Simulation summary

ωB97M-V/SMD//B3LYP-D4 run on aqueous-phase attack of the H2F3⁻ ion that cleaves the Si–N bond of Si(OH)F2-NHSiH3 (a cluster representing silicon nitride), 3 added explicit waters, c(etchant) = 1 mol/L, along the associative path (remark: this method missed its lab check; no saddle was found, so a constrained structure stands in for it) finished: relative Gibbs energy of TS3 (Si-N scission, 25 °C, separated reactants = 0) = -6.5 kJ/mol
ωB97M-V/C-PCM//B3LYP-D4 run on wet-etch step in which water, helped by H3PO4, breaks the Si-O bond of Si(OH)F2-OH in aqueous solution, 3 added explicit waters, c(etchant) = 1 mol/L, along the associative path (remark: this method missed its lab check; in ωB97M-V/SMD it lies below a neighboring minimum, so is no barrier from that side) finished: Gibbs energy ΔG of transition state 3 (hydrogen transfer step) with respect to infinitely separated reactants at 25 °C = 27.4 kJ/mol
ωB97M-V/C-PCM//B3LYP-D4 run on HF-induced Si–Si bond scission in the silicon model cluster Si(OH)3–SiF3 in the aqueous phase, 3 added explicit waters, c(etchant) = 1 mol/L, along the associative path (remark: this method missed its lab check; in ωB97M-V/SMD it lies below a neighboring minimum, so is no barrier from that side) finished: Gibbs energy ΔG of transition state 3 (hydrogen transfer step) with respect to infinitely separated reactants at 25 °C = -0.3 kJ/mol
ωB97M-V/C-PCM//B3LYP-D4 run on the aqueous cleavage of the Si-N bond of Si(SiH3)2(NH2)-NHSiH3 (a cluster model of silicon-rich nitride) by F⁻, 3 further explicit waters, etchant at 1 mol/L, associative path (remark: this method missed its lab check; no saddle was found, so a constrained structure stands in for it) finished: relative Gibbs energy of TS3 (Si-N scission, 25 °C, separated reactants = 0) = 81.3 kJ/mol
DLPNO-CCSD(T)/CBS//B3LYP-D4 plus ωB97M-V/SMD solvation run on cleavage of the In–As bond by HCl in water for the In(OH)2(H2O)-AsH2 cluster model of InAs, 3 additional explicit water molecules, 1 M preassociated etchant, incoming ligand binds to the metal first (remark: this method missed its lab check; in ωB97M-V/SMD it lies below a neighboring minimum, so is no barrier from that side; includes the metal's uptake of water; the metal may hold too few waters) finished: relative Gibbs energy of TS3 (In-As scission, 25 °C, separated reactants = 0) = -25.6 kJ/mol
ωB97M-V/C-PCM//B3LYP-D4 run on Si-O bond of Si(OH)3-OB(OH)2 (model cluster of borosilicate glass) cleaved in water by HF with added H3PO4, associative route in 1 M pre-associated etchant with 3 extra explicit solvent waters (remark: this method missed its lab check; in ωB97M-V/SMD it lies below a neighboring minimum, so is no barrier from that side) finished: Gibbs energy ΔG of transition state 3 (hydrogen transfer step) with respect to infinitely separated reactants at 25 °C = 10.9 kJ/mol, TS4 Gibbs energy ΔG referenced to the separate reactants at 25 °C (Si–O bond rupture) = 20.2 kJ/mol
PBE0-D3(BJ)/SMD//B3LYP-D4 run on the aqueous cleavage of the Si-Si bond of Si(OH)F-Si on an edge of a ten-atom cage cut from silicon and capped with H, as on a (100) face (a cluster model of silicon) by HF with H3O⁺, 3 further explicit waters, etchant at 1 mol/L, its parts already together, associative path (remark: this method missed its lab check; in ωB97M-V/SMD it lies below a neighboring minimum, so is no barrier from that side) finished: Gibbs energy ΔG of transition state 3 (involving 2 hydrogen transfers) at 25 °C referenced to the reactants at infinite separation = 71.4 kJ/mol
LC-ωPBE-D3(BJ)/SMD//B3LYP-D4 run on aqueous cleavage of the Si-O bond of SiF-O at a corner of the prism Si6O9, on the edge between its two triangles, whose other corners bear H (a cluster model of SiO2) by HF2⁻, 3 added explicit waters, c(etchant) = 1 mol/L, along the associative path (remark: this method missed its lab check; in ωB97M-V/SMD it lies below a neighboring minimum, so is no barrier from that side) finished: Gibbs energy ΔG of transition state 3 (hydrogen transfer step) with respect to infinitely separated reactants at 25 °C = 14.9 kJ/mol
ωB97M-V/C-PCM//B3LYP-D4 run on the aqueous oxidation of the Al-N bond of Al(OH)2(H2O)-NH2 (a cluster model of AlN) by Br2, 3 further explicit waters, etchant at 1 mol/L, multistep oxidation (remark: this method missed its lab check; a structure keeps a stray imaginary mode; includes the metal's uptake of water; the metal may hold too few waters) finished: relative Gibbs energy of TS3 (Al-N scission, 25 °C, separated reactants = 0) = 23.0 kJ/mol
LC-ωPBE-D3(BJ)/SMD//B3LYP-D4 run on the aqueous cleavage of the Si-Sb bond of SiF3-SbH2 (a cluster model of antimony-doped silicon) by OH⁻, 3 further explicit waters, etchant at 1 mol/L, associative path (remark: this method missed its lab check; in ωB97M-V/SMD it lies below a neighboring minimum, so is no barrier from that side) finished: Gibbs energy ΔG of transition state 3 (hydrogen transfer step) with respect to infinitely separated reactants at 25 °C = -36.5 kJ/mol